DFT results

## trigonal Hg3TeS2F6 (space group P-3m1, no. 164)
r²SCAN+rVV10 results
electrons per atom (filled shells, Hg 5d): 9.9
band centre from the valence band top (filled shells, Hg 5d): -6.68 eV
electrons per atom (filled shells, Te 5s): 1.8
band centre from the valence band top (filled shells, Te 5s): -7.85 eV
electrons per atom (filled shells, Te 5p): 1.3
band centre from the valence band top (filled shells, Te 5p): -6.23 eV

## tetragonal Fe4Al3Ge (space group P4/mmm, no. 123)
r²SCAN results
electrons per atom (filled shells, Ge 4p): 2.9
band centre from the Fermi level (filled shells, Ge 4p): -4.98 eV

## orthorhombic ScRuAl (space group Imma, no. 74)
r²SCAN results
electrons per atom (filled shells, Sc 3d): 1.8
band centre from the Fermi level (filled shells, Sc 3d): -1.96 eV
electrons per atom (filled shells, Ru 4d): 7.5
band centre from the Fermi level (filled shells, Ru 4d): -2.33 eV
electrons per atom (filled shells, Al 3p): 2.3
band centre from the Fermi level (filled shells, Al 3p): -3.12 eV

## tetragonal UTc2Cu (space group P4/mmm, no. 123)
r²SCAN results
electrons per atom (filled shells, Cu 3d): 9.6
band centre from the Fermi level (filled shells, Cu 3d): -3.40 eV

## triclinic C4H10N16O8 (space group P-1, no. 2)
r²SCAN+rVV10 results
electrons per atom (filled shells, C 2p): 2.0
band centre from the valence band top (filled shells, C 2p): -6.43 eV
electrons per atom (filled shells, H 1s): 0.5
band centre from the valence band top (filled shells, H 1s): -7.94 eV
electrons per atom (filled shells, O 2p): 4.4
band centre from the valence band top (filled shells, O 2p): -3.58 eV

## monoclinic Ra4Au3 (space group C2/m, no. 12)
r²SCAN results
electrons per atom (filled shells, Au 5d): 9.9
band centre from the Fermi level (filled shells, Au 5d): -4.70 eV

## LaMnN2 (space group P1)
r²SCAN results
electrons per atom (filled shells, La 5d): 1.5
band centre from the valence band top (filled shells, La 5d): -3.31 eV
electrons per atom (filled shells, La 4f): 0.2
band centre from the valence band top (filled shells, La 4f): -2.33 eV
electrons per atom (filled shells, Mn 3d): 5.2
band centre from the valence band top (filled shells, Mn 3d): -3.21 eV

## orthorhombic SrRhPt (space group Imma, no. 74)
r²SCAN results
electrons per atom (filled shells, Rh 4d): 8.6
band centre from the Fermi level (filled shells, Rh 4d): -1.86 eV
electrons per atom (filled shells, Pt 5d): 9.1
band centre from the Fermi level (filled shells, Pt 5d): -3.16 eV

## monoclinic NaGeO(AsO4) (space group C2/c, no. 15)
r²SCAN results
electrons per atom (filled shells, Ge 4s): 0.6
band centre from the valence band top (filled shells, Ge 4s): -8.12 eV
electrons per atom (filled shells, Ge 4p): 1.0
band centre from the valence band top (filled shells, Ge 4p): -5.18 eV
electrons per atom (filled shells, As 4s): 0.5
band centre from the valence band top (filled shells, As 4s): -9.11 eV

## rhombohedral Sc2Cu3Ga (space group R-3m, no. 166)
r²SCAN results
electrons per atom (filled shells, Sc 3d): 1.9
band centre from the Fermi level (filled shells, Sc 3d): -1.85 eV
electrons per atom (filled shells, Cu 3d): 9.7
band centre from the Fermi level (filled shells, Cu 3d): -3.36 eV
electrons per atom (filled shells, Ga 4s): 1.3
band centre from the Fermi level (filled shells, Ga 4s): -7.12 eV

## monoclinic AcNbVO6 (space group C2, no. 5)
r²SCAN+U results
electrons per atom (filled shells, V 3d): 2.9
band centre from the valence band top (filled shells, V 3d): -3.56 eV
electrons per atom (filled shells, O 2p): 4.8
band centre from the valence band top (filled shells, O 2p): -3.48 eV

## monoclinic C15H12Cl2N2O3 (space group Cc, no. 9)
r²SCAN+rVV10 results
electrons per atom (filled shells, C 2p): 2.6
band centre from the valence band top (filled shells, C 2p): -5.12 eV
electrons per atom (filled shells, H 1s): 0.6
band centre from the valence band top (filled shells, H 1s): -6.07 eV
electrons per atom (filled shells, O 2p): 4.5
band centre from the valence band top (filled shells, O 2p): -4.27 eV

## cubic Rb4LiCd3F12 (space group Im-3m, no. 229)
r²SCAN results
electrons per atom (filled shells, Rb 4p): 6.0
band centre from the Fermi level (filled shells, Rb 4p): -7.66 eV
electrons per atom (filled shells, Cd 4d): 9.9
band centre from the Fermi level (filled shells, Cd 4d): -5.39 eV
electrons per atom (filled shells, F 2p): 5.8
band centre from the Fermi level (filled shells, F 2p): -1.76 eV

## orthorhombic TlVO(SO4)2 (space group P212121, no. 19)
r²SCAN results
electrons per atom (filled shells, Tl 6s): 1.9
band centre from the valence band top (filled shells, Tl 6s): -1.47 eV
electrons per atom (filled shells, Tl 6p): 0.4
band centre from the valence band top (filled shells, Tl 6p): -3.80 eV
electrons per atom (filled shells, V 3d): 2.9
band centre from the valence band top (filled shells, V 3d): -3.79 eV

## orthorhombic Sr2Pd2Sn (space group Fdd2, no. 43)
r²SCAN results
electrons per atom (filled shells, Pd 4d): 9.6
band centre from the Fermi level (filled shells, Pd 4d): -3.08 eV
electrons per atom (filled shells, Sn 5s): 1.5
band centre from the Fermi level (filled shells, Sn 5s): -7.76 eV
electrons per atom (filled shells, Sn 5p): 3.6
band centre from the Fermi level (filled shells, Sn 5p): -2.49 eV

## monoclinic RbTlIn2Br4 (space group P2/m, no. 10)
r²SCAN+rVV10 results
electrons per atom (filled shells, Rb 4p): 6.0
band centre from the valence band top (filled shells, Rb 4p): -10.52 eV
electrons per atom (filled shells, Tl 6s): 1.9
band centre from the valence band top (filled shells, Tl 6s): -4.48 eV
electrons per atom (filled shells, Tl 6p): 0.8
electrons per atom (filled shells, In 5s): 1.9

## rhombohedral Y8BSe3S4 (space group R-3m, no. 166)
r²SCAN results
electrons per atom (filled shells, Y 4d): 2.1
electrons per atom (filled shells, B 2p): 2.7
band centre from the Fermi level (filled shells, B 2p): -1.55 eV
electrons per atom (filled shells, Se 4p): 4.6
band centre from the Fermi level (filled shells, Se 4p): -4.96 eV
electrons per atom (filled shells, S 3p): 4.7

## monoclinic Ca2AuAl (space group P21/m, no. 11)
r²SCAN results
electrons per atom (filled shells, Au 5d): 9.8
band centre from the Fermi level (filled shells, Au 5d): -5.03 eV
electrons per atom (filled shells, Al 3p): 3.1
band centre from the Fermi level (filled shells, Al 3p): -1.72 eV

## tetragonal MnPd3Zn2 (space group P4/mmm, no. 123)
r²SCAN results
electrons per atom (filled shells, Mn 3d): 5.4
band centre from the Fermi level (filled shells, Mn 3d): -3.67 eV
electrons per atom (filled shells, Pd 4d): 9.5
band centre from the Fermi level (filled shells, Pd 4d): -3.53 eV
electrons per atom (filled shells, Zn 3d): 10
band centre from the Fermi level (filled shells, Zn 3d): -7.64 eV

## monoclinic La6PtTe5 (space group C2/m, no. 12)
r²SCAN+rVV10 results
electrons per atom (filled shells, La 5d): 2.2
band centre from the Fermi level (filled shells, La 5d): -2.68 eV
electrons per atom (filled shells, La 4f): 0.2
band centre from the Fermi level (filled shells, La 4f): -2.42 eV
electrons per atom (filled shells, Pt 5d): 8.8
band centre from the Fermi level (filled shells, Pt 5d): -3.53 eV

## tetragonal Sr2Au7Bi (space group P-4m2, no. 115)
r²SCAN results
electrons per atom (filled shells, Au 5d): 9.8
band centre from the Fermi level (filled shells, Au 5d): -4.37 eV
electrons per atom (filled shells, Bi 6s): 1.9
band centre from the Fermi level (filled shells, Bi 6s): -11.04 eV
electrons per atom (filled shells, Bi 6p): 3.6
band centre from the Fermi level (filled shells, Bi 6p): -3.31 eV

## tetragonal Li3CuAt4 (space group I-42m, no. 121)
r²SCAN+rVV10 results
electrons per atom (filled shells, Cu 3d): 9.9
band centre from the valence band top (filled shells, Cu 3d): -0.73 eV
electrons per atom (filled shells, At 6p): 5.6
band centre from the valence band top (filled shells, At 6p): -2.31 eV

## orthorhombic Na2LuMoO4(PO4) (space group Ibca, no. 73)
r²SCAN results
electrons per atom (filled shells, P 3p): 1.0
band centre from the valence band top (filled shells, P 3p): -4.76 eV
electrons per atom (filled shells, O 2p): 4.9
band centre from the valence band top (filled shells, O 2p): -1.95 eV

## tetragonal Hf2Fe5AlB2 (space group P4/mbm, no. 127)
r²SCAN results
electrons per atom (filled shells, Hf 5d): 3.1
band centre from the Fermi level (filled shells, Hf 5d): -2.94 eV
electrons per atom (filled shells, Fe 3d): 6.9
band centre from the Fermi level (filled shells, Fe 3d): -2.20 eV
electrons per atom (filled shells, Al 3p): 2.5
band centre from the Fermi level (filled shells, Al 3p): -3.41 eV

## orthorhombic Na2LiAgSe2 (space group Ibam, no. 72)
r²SCAN results
electrons per atom (filled shells, Ag 4d): 9.9
band centre from the valence band top (filled shells, Ag 4d): -3.65 eV
electrons per atom (filled shells, Se 4p): 5.2
band centre from the valence band top (filled shells, Se 4p): -1.97 eV

## tetragonal LaRhPdSnAs (space group P4/nmm, no. 129)
r²SCAN results
electrons per atom (filled shells, As 4s): 1.5
band centre from the Fermi level (filled shells, As 4s): -11.72 eV
electrons per atom (filled shells, As 4p): 3.4
band centre from the Fermi level (filled shells, As 4p): -3.92 eV

## orthorhombic Zr3Ti13 (space group Amm2, no. 38)
r²SCAN results
electrons per atom (filled shells, Zr 4d): 3.3
band centre from the Fermi level (filled shells, Zr 4d): -1.68 eV
electrons per atom (filled shells, Ti 3d): 2.9
band centre from the Fermi level (filled shells, Ti 3d): -1.35 eV

## Ce2AgP2N (space group C2/m)
r²SCAN results
electrons per atom (filled shells, Ce 5d): 1.9
band centre from the Fermi level (filled shells, Ce 5d): -3.19 eV
electrons per atom (filled shells, Ce 4f): 1.1
band centre from the Fermi level (filled shells, Ce 4f): -0.96 eV
electrons per atom (filled shells, Ag 4d): 9.7
band centre from the Fermi level (filled shells, Ag 4d): -5.47 eV

## tetragonal Sr2PdGa7 (space group P-4m2, no. 115)
r²SCAN results
electrons per atom (filled shells, Pd 4d): 9.3
band centre from the Fermi level (filled shells, Pd 4d): -3.06 eV
electrons per atom (filled shells, Ga 4s): 1.1
band centre from the Fermi level (filled shells, Ga 4s): -6.58 eV
electrons per atom (filled shells, Ga 4p): 2.3
band centre from the Fermi level (filled shells, Ga 4p): -3.19 eV

## cubic HfZrNiRh (space group F-43m, no. 216)
r²SCAN results
electrons per atom (filled shells, Hf 5d): 2.9
band centre from the Fermi level (filled shells, Hf 5d): -2.88 eV
electrons per atom (filled shells, Zr 4d): 3.1
band centre from the Fermi level (filled shells, Zr 4d): -2.81 eV
electrons per atom (filled shells, Ni 3d): 8.8
band centre from the Fermi level (filled shells, Ni 3d): -2.16 eV

## triclinic C14H14N2O (space group P-1, no. 2)
r²SCAN+rVV10 results
electrons per atom (filled shells, C 2p): 2.7
band centre from the valence band top (filled shells, C 2p): -5.36 eV
electrons per atom (filled shells, H 1s): 0.7
band centre from the valence band top (filled shells, H 1s): -5.65 eV
electrons per atom (filled shells, O 2p): 4.6
band centre from the valence band top (filled shells, O 2p): -3.65 eV

## triclinic C8H9BrOS (space group P-1, no. 2)
r²SCAN+rVV10 results
electrons per atom (filled shells, C 2p): 2.7
band centre from the valence band top (filled shells, C 2p): -5.53 eV
electrons per atom (filled shells, H 1s): 0.7
band centre from the valence band top (filled shells, H 1s): -6.24 eV
electrons per atom (filled shells, O 2p): 4.4
band centre from the valence band top (filled shells, O 2p): -4.34 eV